Simulation summary

| Crystal | Functional | Magnetization M [μB/atom] |
|---|---|---|
| Ruddlesden-Popper Fe₂Sr₃O₆ | r2SCAN+U | 0.0 |